{"formula": "PbVO3", "sg": "P4mm", "case": "N substituting for O (1-fold site), 1 in 18", "xc": "DFT (PBEsol)", "substitution energy E_sub [eV]": 2.48}
{"formula": "In₃GaN₄", "sg": "#156", "case": "S-for-N substitution (site 4 of 4), 1 out of 16", "xc": "DFT-LDA", "remark": "doubtful: it includes the strain energy of another functional's geometry", "substitution energy E_sub [eV]": 0.46}
{"formula": "Mg₂GeSiN₄", "sg": "#7", "case": "neutral Si vacancy, relative to the pure elements, supercell of 32 atoms", "xc": "DFT (PBE)", "remark": "doubtful", "formation enthalpy [eV]": 10.97}
{"formula": "Ni₂GaSb", "sg": "#31", "xc": "PET-OMat-S (machine-learned potential)", "average volume per atom [A^3/atom]": 15.4}
{"formula": "TaSbNbAsO10", "sg": "Amm2", "xc": "DFT (PBEsol)", "theoretical band gap [eV]": 2.40}
{"formula": "Na4MgCdCl8", "sg": "P2/m", "xc": "DFT (PBEsol)", "electron band mass [m0]": 0.47}
{"formula": "InGaPSb (112̄0) surface", "sg": "#156", "case": "film thickness 6.4 Å", "xc": "DFT (PBE)", "IP [eV]": 4.89}
{"formula": "AuSbTe₂ (112̄0) surface", "sg": "#160", "case": "film thickness 4.2 Å", "xc": "DFT (PBE)", "theoretical band gap [eV]": 0.15}